Calculated properties

When Y2Cr4Zn3C3 [C2/c, monoclinic] is calculated with r2SCAN, the resistivity times mean free path along worst axis is 88.5 ×10⁻¹⁶ Ω m².
When Mg6AgGa5 [Cmmm] is calculated with r2SCAN, the resistivity times mean free path along worst axis is 11.0 ×10⁻¹⁶ Ω m².
We ran r2SCAN on Y2Ni3PtGa4 [P-4m2, tetragonal] and found that its resistivity times mean free path along worst axis is 25.8 ×10⁻¹⁶ Ω m².
When LaYGe [I4/mmm, tetragonal] is calculated with r2SCAN, the resistivity times mean free path along worst axis is 116 ×10⁻¹⁶ Ω m² and the spin polarisation of current is 46 %.
When PtAu3Ga2 [Cmc21, orthorhombic] is calculated with r2SCAN, the resistivity times mean free path along worst axis is 18.5 ×10⁻¹⁶ Ω m².
When Ba2Pd6Sb [C2/m, monoclinic] is calculated with r2SCAN, the resistivity times mean free path along worst axis is 27.1 ×10⁻¹⁶ Ω m².
We ran r2SCAN on CoIrS4 [P21/c, monoclinic] and found that its resistivity times mean free path along worst axis is 116 ×10⁻¹⁶ Ω m² and its spin polarisation of current is 38 %.
When LaCu2GaGe [P4/nmm, tetragonal] is calculated with r2SCAN, the resistivity times mean free path along worst axis is 19.1 ×10⁻¹⁶ Ω m².
When Mg2BiSe [R-3m] is calculated with r2SCAN, the resistivity times mean free path along worst axis is 979 ×10⁻¹⁶ Ω m².
We ran r2SCAN on DyPtGa [Pnma, orthorhombic] and found that its resistivity times mean free path along worst axis is 22.6 ×10⁻¹⁶ Ω m².
We ran r2SCAN on La5AuSn3 [P63/mcm, hexagonal] and found that its resistivity times mean free path along worst axis is 74.9 ×10⁻¹⁶ Ω m² and its spin polarisation of current is 64 %.
When Ag6AuZn [Amm2, orthorhombic] is calculated with r2SCAN, the resistivity times mean free path along worst axis is 10.9 ×10⁻¹⁶ Ω m².